Simulation summary

According to BLYP, Al4Ga3InN8 (P1, No. 1) (remark: doubtful: it includes the strain energy of another functional's geometry) has an energy of mixing from GaAlN2 and InAlN2 in the Cm structure of 15.62 meV/atom.